DFT results

Task: estimate the r2SCAN + one-dimensional multiphonon theory with HSE06 coupling result for the Cu(Al) defect in rhombohedral lanthanum aluminate (net spin 2 μB at charge 0 and 1 μB at charge -1) (remark: other routes probably dominate; such values missed their lab check badly, and real capture can be far faster).
Answer: direct multiphonon capture cross-section at 300 K (hole capture at charge -1) 3.1e-17 cm²

Q: What does DFT-HSE06 give for an Al atom (bonded to 1 H at 1.69 Å and 3 O at 1.77 to 1.78 Å; bonded to the added H; 0.5 Å into the amorphous Al2O3 from the interface) at an O vacancy with added 2 H (charge +2; 0.6 Å into the amorphous Al2O3 from the interface) in a stack of amorphous Al2O3 on β-Ga2O3(-201) (remark: one small model of the interface; the glass has partly ordered; atoms move off their sites)?
A: The intrinsic-atomic-orbital (IAO) charge of Al (ground state) is 1.22 e.